Within PBEsol on HSE06 geometries, an O vacancy with 2 Al in place of Zr and Hf beside it (charge 0; 1.2 Å into the orthorhombic Hf0.5Zr0.5O2 from the interface; nearest its centre are O at 1.9 Å, O at 1.9 Å and Al at 2.0 Å) in a stack of (100)-oriented orthorhombic Hf0.5Zr0.5O2 on amorphous SiO2 (remark: atoms' shifts narrowly missed their lab check; one small model of the interface; the alloy is an ordered stand-in) is found to have an initial-state ΔBE(O 1s) due to the defect (single atom, lower ΔBE of 2 site types 3.8 Å from defect center) of -0.89 eV, an initial-state O 1s BE shift due to the defect for the atom with the higher of 2 distinct values 3.8 Å from its center of 0.27 eV, a defect-induced O 1s core-level binding-energy shift without final-state effects, for an individual atom 3.9 Å from the defect centre of 0.08 eV, a defect-induced O 1s core-level binding-energy shift without final-state effects, for an individual atom 4.2 Å from the defect centre of -0.08 eV, a defect-induced O 1s core-level binding-energy shift without final-state effects, for an individual atom 4.3 Å from the defect centre of -0.14 eV and a defect-induced Hf 4f core-level binding-energy shift without final-state effects, for an individual atom 4.6 Å from the defect centre of 0.04 eV.
An O vacancy (4.0 Å into the orthorhombic Hf0.5Zr0.5O2 from the electrode's outer plane that the polarization points away from; nearest its centre are Zr at 2.1 Å, Hf at 2.2 Å and Hf at 2.3 Å) in a stack of TiN(111)/orthorhombic Hf0.5Zr0.5O2/TiN(111) stack with 5.6 additional O atoms per nm² was studied in PBEsol on r2SCAN geometries (remark: atoms' shifts narrowly missed their lab check; one small model of the interface; the oxide has a head-to-head domain wall), where its defect-induced O 1s core-level binding-energy shift without final-state effects, for an individual atom 2.6 Å from the defect centre equals 0.13 eV, its defect-induced O 1s BE shift without final-state effects (mean of 3 atoms 2.7 Å from the defect center) equals 0.05 eV, its defect-induced O 1s core-level binding-energy shift without final-state effects, for an individual atom 3.0 Å from the defect centre equals 0.03 eV, its defect-induced O 1s core-level binding-energy shift without final-state effects, for an individual atom 3.3 Å from the defect centre equals 0.01 eV, its defect-induced O 1s BE shift without final-state effects (mean of 3 atoms 3.4 Å from the defect center) equals -0.04 eV and its defect-induced O 1s BE shift without final-state effects (mean of 2 atoms 3.6 Å from the defect center) equals 0.01 eV.
Within PBEsol on HSE06 geometries, interstitial O (charge 0; 1.4 Å into the amorphous Al2O3 from the interface; nearest its centre are O at 0.0 Å, Al at 1.7 Å and Al at 1.8 Å) in a stack of amorphous Al2O3 on amorphous InGaZn4O7 (remark: atoms' shifts narrowly missed their lab check; one small model of the interface; includes a wider rearrangement of the stack; atoms move off their sites) is found to have a defect-induced O 1s XPS binding energy shift in the initial-state approximation for an atom located 2.7 Å from the center of the defect, ranked 2nd of the 3 types there in descending order of value of 0.03 eV, an initial-state O 1s BE shift due to the defect for the atom with the highest of 3 distinct values 2.7 Å from its center of 1.81 eV, an initial-state ΔBE(O 1s) due to the defect (single atom, lower ΔBE of 2 site types 2.8 Å from defect center) of -0.04 eV, an initial-state O 1s BE shift due to the defect for the atom with the higher of 2 distinct values 2.8 Å from its center of 2.97 eV, a defect-induced O 1s core-level binding-energy shift without final-state effects, for an individual atom 3.0 Å from the defect centre of 0.19 eV and an initial-state ΔBE(O 1s) due to the defect (single atom, lower ΔBE of 2 site types 3.1 Å from defect center) of -0.09 eV.
An O vacancy with added 2 F (charge 0; at the interface; nearest its centre are F at 1.0 Å, F at 1.6 Å and Si at 1.8 Å) in a stack of model 2 of an amorphous SiO2 film on amorphous InGaZnO4 was studied in PBEsol on HSE06 geometries (remark: atoms' shifts narrowly missed their lab check; one small model of the interface), where its defect-induced O 1s core-level binding-energy shift without final-state effects, for an individual atom 4.0 Å from the defect centre equals 0.01 eV, its defect-induced In 3d core-level binding-energy shift without final-state effects, for an individual atom 4.1 Å from the defect centre equals 0.01 eV, its defect-induced O 1s core-level binding-energy shift without final-state effects, for an individual atom 4.2 Å from the defect centre equals -0.11 eV, its defect-induced Si 2p core-level binding-energy shift without final-state effects, for an individual atom 4.4 Å from the defect centre equals -0.14 eV and its defect-induced O 1s core-level binding-energy shift without final-state effects, for an individual atom 4.7 Å from the defect centre equals 0.01 eV.
An O vacancy with added F (charge -1; 2.1 Å into the amorphous Si4O5N2 from the interface; nearest its centre are Si at 0.5 Å, O at 1.5 Å and O at 1.5 Å) in a stack of Si4O5N2 on Si(001) was studied in PBEsol on HSE06 geometries (remark: atoms' shifts narrowly missed their lab check; one small model of the interface), where its defect-induced O 1s core-level binding-energy shift without final-state effects, for an individual atom 4.5 Å from the defect centre equals -0.28 eV, its defect-induced Si 2p core-level binding-energy shift without final-state effects, for an individual atom 4.5 Å from the defect centre equals -0.40 eV, its initial-state ΔBE(Si 2p) due to the defect (single atom, lower ΔBE of 2 site types 4.9 Å from defect center) equals -0.52 eV, its initial-state Si 2p BE shift due to the defect for the atom with the higher of 2 distinct values 4.9 Å from its center equals -0.29 eV and its defect-induced O 1s core-level binding-energy shift without final-state effects, for an individual atom 5.0 Å from the defect centre equals -0.15 eV.
Within PBEsol on HSE06 geometries, a Ga dangling bond (backed by three N) with added H (charge +2; 0.3 Å into the amorphous SiO2 from the interface; nearest its centre are O at 1.7 Å, Ga at 1.8 Å and N at 2.0 Å) in a stack of SiO2/GaN(1-100) interface (remark: atoms' shifts narrowly missed their lab check; one small model of the interface; the passivant doesn't stay bonded at the defect; a bond of the stack has broken; the defect has rebonded away from its first site) is found to have a defect-induced O 1s core-level binding-energy shift without final-state effects, for an individual atom 4.3 Å from the defect centre of 1.36 eV, a defect-induced O 1s core-level binding-energy shift without final-state effects, for an individual atom 4.4 Å from the defect centre of 1.06 eV, a defect-induced Ga 2p core-level binding-energy shift without final-state effects, for an individual atom 4.5 Å from the defect centre of 0.86 eV, a defect-induced Ga 2p core-level binding-energy shift without final-state effects, for an individual atom 4.9 Å from the defect centre of 0.90 eV, a defect-induced O 1s core-level binding-energy shift without final-state effects, for an individual atom 5.1 Å from the defect centre of 0.80 eV and a defect-induced Ga 2p core-level binding-energy shift without final-state effects, for an individual atom 5.1 Å from the defect centre of 0.98 eV.
A Ga dangling bond (backed by two As and one O) with Mg in place of the Ga (charge 0; at the interface; nearest its centre are Mg at 0.0 Å, O at 2.0 Å and O at 2.0 Å) in a stack of Al2O3/Ga-terminated GaAs(001) was studied in PBEsol on HSE06 geometries (remark: atoms' shifts narrowly missed their lab check; one small model of the interface; includes a wider rearrangement of the stack; atoms move off their sites; the defect has rebonded away from its first site), where its defect-induced O 1s core-level binding-energy shift without final-state effects, for an individual atom 3.8 Å from the defect centre equals 0.46 eV, its initial-state ΔBE(O 1s) due to the defect (single atom, lower ΔBE of 2 site types 3.9 Å from defect center) equals 0.17 eV, its initial-state O 1s BE shift due to the defect for the atom with the higher of 2 distinct values 3.9 Å from its center equals 0.50 eV and its defect-induced O 1s core-level binding-energy shift without final-state effects, for an individual atom 4.0 Å from the defect centre equals 0.60 eV.
Interstitial H (charge -1; 5.2 Å into the amorphous HfO2 from the interface; nearest its centre are H at 0.0 Å, Hf at 2.0 Å and Hf at 2.1 Å) in a stack of a-HfO2/a-SiO2 stack was studied in PBEsol on HSE06 geometries (remark: atoms' shifts narrowly missed their lab check; one small model of the interface; includes a wider rearrangement of the stack), where its defect-induced O 1s core-level binding-energy shift without final-state effects, for an individual atom 2.4 Å from the defect centre equals -0.32 eV, its defect-induced O 1s core-level binding-energy shift without final-state effects, for an individual atom 2.5 Å from the defect centre equals 0.07 eV, its initial-state ΔBE(O 1s) due to the defect (single atom, lower ΔBE of 2 site types 3.1 Å from defect center) equals -0.43 eV, its initial-state O 1s BE shift due to the defect for the atom with the higher of 2 distinct values 3.1 Å from its center equals -0.02 eV, its defect-induced Hf 4f core-level binding-energy shift without final-state effects, for an individual atom 3.1 Å from the defect centre equals -0.44 eV and its defect-induced O 1s core-level binding-energy shift without final-state effects, for an individual atom 3.2 Å from the defect centre equals -0.13 eV.
Within PBEsol on HSE06 geometries, a Si dangling bond (backed by two Si and one O) with added Cl (charge 0; 0.4 Å into the amorphous SiO2 from the Si/SiO2 interface at the channel's lower face; nearest its centre are Cl at 1.0 Å, Si at 1.0 Å and O at 2.2 Å) in a stack of La-doped HfO2/SiO2 gate stack on Si(001) (remark: atoms' shifts narrowly missed their lab check; one small model of the interface) is found to have a defect-induced O 1s core-level binding-energy shift without final-state effects, for an individual atom 4.0 Å from the defect centre of -0.03 eV, a defect-induced O 1s core-level binding-energy shift without final-state effects, for an individual atom 4.2 Å from the defect centre of -0.02 eV, a defect-induced Si 2p core-level binding-energy shift without final-state effects, for an individual atom 4.3 Å from the defect centre of 0.02 eV, a defect-induced Si 2p BE shift without final-state effects (mean of 2 atoms 4.4 Å from the defect center) of 0.01 eV, a defect-induced Si 2p BE shift without final-state effects (mean of 2 atoms 4.5 Å from the defect center) of 0.01 eV and a defect-induced O 1s core-level binding-energy shift without final-state effects, for an individual atom 4.7 Å from the defect centre of -0.01 eV.
Within PBEsol on HSE06 geometries, an O vacancy (charge 0; 2.6 Å into the amorphous SiO2 from the interface; nearest its centre are Si at 1.2 Å, Si at 1.4 Å and O at 2.2 Å) in a stack of SiO2 film on (1-100)-oriented 4H-SiC (remark: atoms' shifts narrowly missed their lab check; one small model of the interface) is found to have a defect-induced O 1s core-level binding-energy shift without final-state effects, for an individual atom 2.6 Å from the defect centre of 0.03 eV, a defect-induced O 1s core-level binding-energy shift without final-state effects, for an individual atom 2.8 Å from the defect centre of 0.10 eV, a defect-induced C 1s core-level binding-energy shift without final-state effects, for an individual atom 2.8 Å from the defect centre of 0.14 eV, a defect-induced Si 2p BE shift without final-state effects (mean of 2 atoms 3.5 Å from the defect center) of 0.01 eV, a defect-induced O 1s core-level binding-energy shift without final-state effects, for an individual atom 3.5 Å from the defect centre of 0.04 eV and a defect-induced C 1s core-level binding-energy shift without final-state effects, for an individual atom 3.6 Å from the defect centre of -0.06 eV.
An O vacancy with added N (charge -1; at the interface; nearest its centre are N at 0.0 Å, Hf at 2.1 Å and Hf at 2.1 Å) in a stack of a-HfO2/a-In2O3 stack was studied in PBEsol on HSE06 geometries (remark: atoms' shifts narrowly missed their lab check; one small model of the interface), where its initial-state ΔBE(O 1s) due to the defect (single atom, lower ΔBE of 2 site types 2.9 Å from defect center) equals -0.24 eV, its initial-state O 1s BE shift due to the defect for the atom with the higher of 2 distinct values 2.9 Å from its center equals -0.16 eV, its defect-induced O 1s core-level binding-energy shift without final-state effects, for an individual atom 3.0 Å from the defect centre equals -0.22 eV, its defect-induced O 1s core-level binding-energy shift without final-state effects, for an individual atom 3.1 Å from the defect centre equals -0.20 eV, its defect-induced O 1s BE shift without final-state effects (mean of 2 atoms 3.2 Å from the defect center) equals -0.14 eV and its initial-state ΔBE(O 1s) due to the defect (single atom, lower ΔBE of 2 site types 3.3 Å from defect center) equals -0.25 eV.
Interstitial H (charge +1; 0.1 Å into the amorphous SiO2 from the interface; nearest its centre are H at 0.0 Å, Si at 1.5 Å and O at 2.3 Å) in a stack of SiO2/Si(110) interface was studied in PBEsol on HSE06 geometries (remark: atoms' shifts narrowly missed their lab check; one small model of the interface), where its defect-induced O 1s core-level binding-energy shift without final-state effects, for an individual atom 3.2 Å from the defect centre equals 0.86 eV, its defect-induced Si 2p core-level binding-energy shift without final-state effects, for an individual atom 3.2 Å from the defect centre equals 0.29 eV, its initial-state ΔBE(O 1s) due to the defect (single atom, lower ΔBE of 2 site types 3.3 Å from defect center) equals 0.28 eV, its initial-state O 1s BE shift due to the defect for the atom with the higher of 2 distinct values 3.3 Å from its center equals 0.35 eV, its defect-induced Si 2p core-level binding-energy shift without final-state effects, for an individual atom 3.3 Å from the defect centre equals 0.24 eV and its defect-induced Si 2p core-level binding-energy shift without final-state effects, for an individual atom 3.4 Å from the defect centre equals 0.27 eV.
Interstitial H (charge +1; 0.1 Å into the amorphous Al2O3 from the interface; nearest its centre are H at 0.0 Å, O at 1.0 Å and O at 2.1 Å) in a stack of a-Al2O3/β-Ga2O3(-201) was studied in PBEsol on HSE06 geometries (remark: atoms' shifts narrowly missed their lab check; one small model of the interface; the glass has partly ordered), where its defect-induced O 1s core-level binding-energy shift without final-state effects, for an individual atom 1.0 Å from the defect centre equals 2.00 eV, its defect-induced O 1s core-level binding-energy shift without final-state effects, for an individual atom 2.1 Å from the defect centre equals 0.77 eV, its defect-induced Ga 2p core-level binding-energy shift without final-state effects, for an individual atom 2.3 Å from the defect centre equals 0.72 eV, its defect-induced Ga 2p core-level binding-energy shift without final-state effects, for an individual atom 2.4 Å from the defect centre equals 0.54 eV, its defect-induced Ga 2p core-level binding-energy shift without final-state effects, for an individual atom 2.5 Å from the defect centre equals 0.72 eV and its initial-state ΔBE(O 1s) due to the defect (single atom, lower ΔBE of 2 site types 2.7 Å from defect center) equals 0.36 eV.
N on O's site (1.5 Å outside the electrode's outer plane; nearest its centre are N at 0.0 Å, Si at 1.7 Å and Mo at 2.1 Å) in a stack of Mo(110)/a-SiO2/Mo(110) stack with 1.8 extra O atoms per nm² was studied in PBEsol on r2SCAN geometries (remark: atoms' shifts narrowly missed their lab check; one small model of the interface; the stack has a lower, rebuilt form), where its defect-induced O 1s core-level binding-energy shift without final-state effects, for an individual atom 3.0 Å from the defect centre equals -0.11 eV, its defect-induced Si 2p core-level binding-energy shift without final-state effects, for an individual atom 3.2 Å from the defect centre equals -0.08 eV, its defect-induced Mo 3d core-level binding-energy shift without final-state effects, for an individual atom 3.4 Å from the defect centre equals 0.00 eV, its defect-induced Si 2p core-level binding-energy shift without final-state effects, for an individual atom 3.6 Å from the defect centre equals -0.10 eV, its defect-induced Mo 3d core-level binding-energy shift without final-state effects, for an individual atom 3.6 Å from the defect centre equals 0.03 eV and its defect-induced O 1s core-level binding-energy shift without final-state effects, for an individual atom 3.7 Å from the defect centre equals -0.14 eV.
Within PBEsol on HSE06+D3(BJ) geometries, an O vacancy (charge +2; 4.2 Å into the amorphous HfO2 from the interface; nearest its centre are O at 1.8 Å, Hf at 2.3 Å and Hf at 2.4 Å) in a stack of amorphous HfO2 film on a monolayer of MoS2 (remark: atoms' shifts narrowly missed their lab check; one small model of the interface) is found to have a defect-induced O 1s core-level binding-energy shift without final-state effects, for an individual atom 2.8 Å from the defect centre of 0.15 eV, a defect-induced O 1s core-level binding-energy shift without final-state effects, for an individual atom 2.9 Å from the defect centre of 0.39 eV, an initial-state ΔBE(O 1s) due to the defect (avg. of 3 atoms, lower ΔBE of 2 site types 3.1 Å from defect center) of 0.28 eV, a defect-induced ΔE_B(O 1s) (initial state, averaged over 2 atoms 3.1 Å from the defect center, higher of 2 distinct values there) of 0.35 eV, a defect-induced O 1s core-level binding-energy shift without final-state effects, for an individual atom 3.2 Å from the defect centre of 0.39 eV and a defect-induced Hf 4f core-level binding-energy shift without final-state effects, for an individual atom 3.3 Å from the defect centre of 0.27 eV.
An O vacancy (charge +2; 0.5 Å into the amorphous In3GaZn2O8 from the interface; nearest its centre are Zn at 2.1 Å, Hf at 2.2 Å and Ga at 2.4 Å) in a stack of a-HfO2/a-In3GaZn2O8 stack was studied in PBEsol on HSE06 geometries (remark: atoms' shifts narrowly missed their lab check; one small model of the interface; includes a wider rearrangement of the stack), where its initial-state O 1s BE shift due to the defect for the atom with the highest of 3 distinct values 2.8 Å from its center equals 0.69 eV, its defect-induced O 1s core-level binding-energy shift without final-state effects, for an individual atom 3.0 Å from the defect centre equals 0.26 eV, its defect-induced O 1s core-level binding-energy shift without final-state effects, for an individual atom 3.1 Å from the defect centre equals 0.20 eV, its defect-induced O 1s core-level binding-energy shift without final-state effects, for an individual atom 3.2 Å from the defect centre equals 0.51 eV, its defect-induced O 1s core-level binding-energy shift without final-state effects, for an individual atom 3.3 Å from the defect centre equals 0.41 eV and its defect-induced Hf 4f core-level binding-energy shift without final-state effects, for an individual atom 3.7 Å from the defect centre equals 0.31 eV.
Within PBEsol on r2SCAN geometries, La on Hf's site (2.7 Å into the amorphous HfO2 from the electrode's outer plane; nearest its centre are La at 0.0 Å, O at 2.3 Å and O at 2.3 Å) in a stack of Ti3AlC(001)/a-HfO2/Ti3AlC(001) stack (remark: atoms' shifts narrowly missed their lab check; one small model of the interface; the stack's own moments are left out) is found to have a defect-induced O 1s BE shift without final-state effects (mean of 2 atoms 2.3 Å from the defect center) of -0.32 eV, a defect-induced O 1s core-level binding-energy shift without final-state effects, for an individual atom 2.4 Å from the defect centre of -0.30 eV, an initial-state ΔBE(O 1s) due to the defect (single atom, lower ΔBE of 2 site types 2.5 Å from defect center) of -0.34 eV, an initial-state O 1s BE shift due to the defect for the atom with the higher of 2 distinct values 2.5 Å from its center of -0.27 eV, a defect-induced O 1s core-level binding-energy shift without final-state effects, for an individual atom 3.1 Å from the defect centre of 0.13 eV and a defect-induced Al 2p core-level binding-energy shift without final-state effects, for an individual atom 3.2 Å from the defect centre of 0.00 eV.
Within PBEsol on HSE06 geometries, a Si dangling bond (backed by one Ge, one O and one Si) with P in place of the Si (charge 0; 0.5 Å into the Si0.5Ge0.5 from the Si0.5Ge0.5/SiO2 interface at the channel's upper face; nearest its centre are P at 0.0 Å, O at 1.7 Å and Si at 2.3 Å) in a stack of HfO2 with an interfacial layer of SiO2 on Si0.5Ge0.5(001) strained to match silicon (remark: atoms' shifts narrowly missed their lab check; one small model of the interface; the alloy is an ordered stand-in) is found to have a defect-induced O 1s core-level binding-energy shift without final-state effects, for an individual atom 1.7 Å from the defect centre of 0.33 eV, a defect-induced Si 2p core-level binding-energy shift without final-state effects, for an individual atom 2.3 Å from the defect centre of 0.26 eV, a defect-induced Ge 2p core-level binding-energy shift without final-state effects, for an individual atom 2.3 Å from the defect centre of 0.18 eV, a defect-induced O 1s core-level binding-energy shift without final-state effects, for an individual atom 3.0 Å from the defect centre of -0.05 eV, a defect-induced Si 2p core-level binding-energy shift without final-state effects, for an individual atom 3.2 Å from the defect centre of 0.06 eV and a defect-induced O 1s core-level binding-energy shift without final-state effects, for an individual atom 3.4 Å from the defect centre of -0.05 eV.
Interstitial H (charge +1; 3.8 Å into the amorphous GeO2 from the interface; nearest its centre are H at 0.0 Å, O at 1.0 Å and O at 1.8 Å) in a stack of GeO2/Ge(001) interface was studied in PBEsol on HSE06 geometries (remark: atoms' shifts narrowly missed their lab check; one small model of the interface), where its defect-induced O 1s core-level binding-energy shift without final-state effects, for an individual atom 2.8 Å from the defect centre equals 0.78 eV, its defect-induced O 1s core-level binding-energy shift without final-state effects, for an individual atom 3.0 Å from the defect centre equals 0.47 eV, its defect-induced O 1s core-level binding-energy shift without final-state effects, for an individual atom 3.3 Å from the defect centre equals 0.90 eV, its defect-induced Ge 2p core-level binding-energy shift without final-state effects, for an individual atom 3.4 Å from the defect centre equals 0.47 eV, its initial-state ΔBE(O 1s) due to the defect (single atom, lower ΔBE of 2 site types 3.5 Å from defect center) equals 0.49 eV and its defect-induced ΔE_B(O 1s) (initial state, averaged over 2 atoms 3.5 Å from the defect center, higher of 2 distinct values there) equals 0.89 eV.
Within PBEsol on HSE06 geometries, interstitial H (charge +1; 6.8 Å into the amorphous In3GaZn2O8 from the interface; nearest its centre are H at 0.0 Å, O at 1.0 Å and O at 1.7 Å) in a stack of amorphous Al2O3 on amorphous In3GaZn2O8 (remark: atoms' shifts narrowly missed their lab check; one small model of the interface) is found to have a defect-induced O 1s core-level binding-energy shift without final-state effects, for an individual atom 1.0 Å from the defect centre of 1.74 eV, a defect-induced O 1s core-level binding-energy shift without final-state effects, for an individual atom 1.7 Å from the defect centre of 0.51 eV, a defect-induced Zn 2p core-level binding-energy shift without final-state effects, for an individual atom 2.4 Å from the defect centre of 0.67 eV, a defect-induced In 3d core-level binding-energy shift without final-state effects, for an individual atom 2.5 Å from the defect centre of 0.49 eV, a defect-induced O 1s core-level binding-energy shift without final-state effects, for an individual atom 2.6 Å from the defect centre of 0.19 eV and a defect-induced O 1s core-level binding-energy shift without final-state effects, for an individual atom 2.7 Å from the defect centre of 0.37 eV.